DFT (r2SCAN) run on amorphous InGaZnO4 of low density (5.24 g/cm³), Ga atom (bonded to 4 O; 3.15 Å from the defect) at interstitial H (charge +1; as a hydroxyl; nearest metals Ga at 2.4 Å, Ga at 2.5 Å, Zn at 2.9 Å, Zn at 3.1 Å and Ga at 3.2 Å) (remark: not checked against measurements; a learned potential made the glass; without the cell's charged background, about 0.2 eV higher per unit of positive charge; with the core hole its sign may differ) finished: initial-state Ga 1s core-level shift (CLS) from the mean Ga binding energy in the defect-free film = -0.12 eV, Ga 1s binding energy shift in the initial-state approximation, relative to the same atom without the defect = -0.10 eV
CCSD(T)//ωB97X-D3(BJ) run on loss of H⁻ from PO2H on gas-phase electron attachment to leave neutral PO2 (remark: not checked against measurements) finished: 0 K thermochemical limit for the reaction = 2.72 eV